Calculated properties

HfO$_{2}$ (hafnium(IV) oxide), recoil event initiated on the hafnium sublattice, monoclinic baddeleyite, a < b < c, β = 99°, bonded to 7 O, 192-atom supercell at 0 K, recoil along [0.39 -0.19 -1], 57° from pointing at a bonded neighbour, impact parameter 1.2 Å to the O atom 3.5 Å ahead | r2SCAN molecular dynamics | maximum kinetic energy of any atom other than the PKA at a recoil energy of 35.7 eV: 4.5 eV | maximum kinetic energy of any atom other than the PKA at a recoil energy of 39.1 eV: 4.9 eV | maximum kinetic energy of any atom other than the PKA at a recoil energy of 46.9 eV: 5.7 eV | maximum kinetic energy of any atom other than the PKA at a recoil energy of 51.4 eV: 6.5 eV